{"compound": "4H-silicon carbide", "system": "Cu-for-Si substitution, on the 2b site with 4 C neighbours at a mean 1.89 Å", "method": "r²SCAN", "d_NN(Cu–C) at q = 0 [angstrom]": 2.00, "Cu off-site displacement, q = 0 [angstrom]": 0.00, "d_NN(Cu–C) at q = -1 [angstrom]": 1.99, "Cu off-site displacement, q = -1 [angstrom]": 0.02, "d_NN(Cu–C) at q = -2 [angstrom]": 2.01, "Cu off-site displacement, q = -2 [angstrom]": 0.01}